With MACE-MPA-0 (machine-learned potential), we obtain for AgGaO$_{4}$Zn$_{2}$ (P2/m) a bulk modulus of 136 GPa. With MACE-MPA-0 (machine-learned potential), we obtain for HfNb$_{3}$ (P2/m) a bulk modulus of 144 GPa. Calculations on Li$_{4}$NbO$_{8}$Zn$_{3}$ (R$\bar{3}$m) with SevenNet-l3i5 (machine-learned potential) yield a bulk modulus of 93 GPa. Calculations on In2SSe2 (P-3m1) with PET-OMat-S+D3(BJ) (machine-learned potential) yield a bulk modulus of 40 GPa. With PET-OMat-S (machine-learned potential), we obtain for Ga$_{3}$In$_{2}$Y$_{3}$ (P$\bar{6}$m2) a bulk modulus of 48 GPa. Calculations on Ag$_{2}$CoCu (P2/m) with MACE-MPA-0 (machine-learned potential) yield a bulk modulus of 116 GPa. With SevenNet-l3i5 (machine-learned potential), we obtain for AsGa$_{3}$P$_{2}$ (P3m1) a bulk modulus of 67 GPa. With PET-OMAD-S (machine-learned potential), we obtain for WZ InP a bulk modulus of 64 GPa. In the lab, InP (cubic, F-43m) shows a bulk modulus of 71 GPa.